| Compound | System | Functional | Remark | Result |
|---|---|---|---|---|
| α-cristobalite SiO$_2$ (101) with a trimethylsiloxy grafting density of 2.4 nm⁻² and a surface OH density of 2.4 nm⁻² | Br atom (bonded to Hf; accepting an H bond from O; one of 4 alike) of intact adsorbed HfBr4, coverage 0.61 per nm² | HSE06 ΔSCF on r2SCAN+rVV10 geometries | not checked against measurements; one of several forms of this termination | core-level Br 3d5/2 binding-energy shift (relative to Br bonded to Hf in gaseous HfBr4) -1.88 eV |
| surface-hydroxylated m-HfO$_2$(-111) (2.3 OH_t and 2.3 OH_br per nm²) | Br atom (in Br3Hf; bonded to Hf) of reacted HfBr4 (split into Br3Hf (on Hf and O) and Br (on Hf)), coverage 0.76 per nm² | PBEsol ΔSCF on r2SCAN+rVV10 geometries | not checked against measurements; other products may be lower | core-level Br 3d5/2 binding-energy shift (relative to Br bonded to Hf in gaseous HfBr4) -2.14 eV |
| bare (111)-oriented copper surface | Br atom (bonded to Zr, and to 2 Cu of the surface; one of 2 alike) of intact adsorbed ZrBr4, coverage 1.14 per nm² | PBEsol ΔSCF on r2SCAN+rVV10 geometries | not checked against measurements | core-level Br 3d5/2 binding-energy shift (relative to Br bonded to Zr in gaseous ZrBr4, after adding the adsorbate-free surface's work function) -2.12 eV |
| bare Ru(0001) | Br atom (bonded to Hf, and to Ru of the surface; one of 2 alike) of intact adsorbed HfBr4, coverage 0.99 per nm² | PBEsol ΔSCF on r2SCAN+rVV10 geometries | not checked against measurements | core-level Br 3d5/2 binding-energy shift (relative to Br bonded to Hf in gaseous HfBr4, after adding the adsorbate-free surface's work function) -1.73 eV |
| TiN(111), with a full layer of O in the places of the next N, and H on one O in three | Br atom (no bond to the surface; accepting 2 H bonds from O) of reacted HBr (split into Br (with no bond to the surface) and H (on O)), coverage 1.08 per nm² | r2SCAN ΔSCF on r2SCAN+rVV10 geometries | not checked against measurements; an idealized termination; other products may be lower | core-level Br 3d5/2 binding-energy shift (relative to Br bonded to H in gaseous HBr, after adding the adsorbate-free surface's work function) -5.92 eV; initial-state part of the Br 3d5/2 shift (relative to Br bonded to H in gaseous HBr, after adding the adsorbate-free surface's work function) -3.22 eV; final-state (screening) part of the Br 3d5/2 shift (relative to Br bonded to H in gaseous HBr, after adding the adsorbate-free surface's work function) -2.70 eV |
| amorphous Al$_2$O$_3$ with a surface OH density of 7.2 nm⁻² | Br atom (bonded to Ti; one of 2 alike) of intact adsorbed TiBr4, coverage 0.90 per nm² | PBEsol ΔSCF on r2SCAN+rVV10 geometries | not checked against measurements; one small patch, and a learned potential made the glass; the surface is metastable, as it has a lower form; partly dissociated, with a bond stretched by over 18%; a bond of the surface opens | core-level Br 3d5/2 binding-energy shift (relative to Br bonded to Ti in gaseous TiBr4) -2.89 eV |
| bare Si(100) in the p(2×2) buckled-dimer reconstruction | Br atom (in Br3Ti; bonded to Ti) of reacted TiBr4 (split into Br3Ti (on Si) and Br (on Si)), coverage 0.85 per nm² | HSE06 ΔSCF on r2SCAN+rVV10 geometries | not checked against measurements; other products may be lower; less sure, as electrons probably drifted into a level that the hole pulls down | core-level Br 3d5/2 binding-energy shift (relative to Br bonded to Ti in gaseous TiBr4) -2.04 eV |
| bare Ir(111) | Br atom (bonded to 3 Ir of the surface) of adsorbed atomic Br, coverage 0.98 per nm² | r2SCAN ΔSCF on r2SCAN+rVV10 geometries | not checked against measurements | core-level Br 3d5/2 binding-energy shift (relative to Br bonded to H in gaseous HBr, after adding the adsorbate-free surface's work function) -2.53 eV; initial-state part of the Br 3d5/2 shift (relative to Br bonded to H in gaseous HBr, after adding the adsorbate-free surface's work function) 1.75 eV; final-state (screening) part of the Br 3d5/2 shift (relative to Br bonded to H in gaseous HBr, after adding the adsorbate-free surface's work function) -4.28 eV |
| bare AlN (10-10) substrate | Br atom (bonded to H, and to Al of the surface) of intact adsorbed HBr, coverage 1.08 per nm² | HSE06 ΔSCF on r2SCAN+rVV10 geometries | not checked against measurements; at best metastable, as a reacted form is lower | core-level Br 3d5/2 binding-energy shift (relative to Br bonded to H in gaseous HBr) -0.49 eV |